Compound; Space group; System; Method; Remark; Specific surface energy [J m-2]
ordered LaIn0.25Ga0.75 (11-20); R-3m, no. 166; 8.0-Å-thick slab; PET-MAD-S 1.6 (machine-learned potential); doubtful: the cell's symmetry or starting geometry may have kept it from a lower structure; 0.87
Hf3Cu4Si2; P-62m; (10-10) surface, 10.8 Å film; PBEsol; -; 2.47
Ti4AlC2S (11-20); P-6m2, no. 187; 4.7-Å-thick slab; PET-MAD-S 1.6 (machine-learned potential); -; 2.51
Co4Ni; Immm; (010) surface, 7.0 Å film; rVV10; doubtful: it includes the strain energy of another functional's geometry; 2.68
MnFe4Co (11-20); P3m1, no. 156; 7.3-Å-thick slab; GAM; doubtful: it includes the strain energy of another functional's geometry; 1.12
strontium polonide (001); Fm-3m, no. 225; 6.8-Å-thick slab; HISS+SOC; doubtful: it includes the strain energy of another functional's geometry; 0.27
YMnFeSi2 (100); I-4m2, no. 119; 7.7-Å-thick slab; mBEEF; doubtful: it includes the strain energy of another functional's geometry; 2.03
In3BiTe (010); P2_1/m, no. 11; 7.1-Å-thick slab; r²SCAN; doubtful: it includes the strain energy of another functional's geometry; 0.19
NaPrTiO4; P4/nmm; (100) surface, 9.3 Å film; PBEsol; -; 0.85
LaNbSi3; P63/mmc; (11-20) surface, 6.2 Å film; r²SCAN; -; 1.62
orthorhombic Ti3Sn (110); -; 10.0-Å-thick slab; HSEsol; doubtful: it includes the strain energy of another functional's geometry; 1.76
Mg4La2AuAg (110); Amm2, no. 38; 9.9-Å-thick slab; r²SCAN; -; 1.13
α-cristobalite GeO2; P41212; (100) surface, 5.0 Å film; PET-OMAD-S+D3(BJ) (machine-learned potential); -; 0.70
silver nitrate (001); P2_12_12, no. 18; 5.1-Å-thick slab; PBEsol; -; 0.16
Ti2Co3Al (100); Cmmm, no. 65; 6.2-Å-thick slab; PBEsol; -; 2.27
Fe2Sn13 (100); P-1, no. 2; 13.6-Å-thick slab; r²SCAN; doubtful: it includes the strain energy of another functional's geometry; 0.42
HgZn2SSe2 (010); Cm, no. 8; 4.0-Å-thick slab; HSE06; -; 0.22
Pd5Ag (010); Cmmm, no. 65; 11.7-Å-thick slab; r²SCAN; -; 1.73
fluorite-type PtSn2; Fm-3m; (110) surface, 11.4 Å film; HSE12s+SOC; doubtful: it includes the strain energy of another functional's geometry; 0.69
YSc2CuAl3Ge2 (110); Amm2, no. 38; 7.6-Å-thick slab; r²SCAN; -; 1.68
MnNi3; P63/mmc; (0001) surface, 4.0 Å film; MEAM (force field); -; 1.53
SrIr2Ge2 (100); I4/mmm, no. 139; 4.2-Å-thick slab; r²SCAN; -; 1.45
Ta5Ni8; R-3m; (10-11) surface, 8.1 Å film; optB88-vdW; doubtful: it includes the strain energy of another functional's geometry; 2.87
Sc6C2Bi3; I4/mmm; (101) surface, 4.3 Å film; HSE06; doubtful: it includes the strain energy of another functional's geometry; 0.95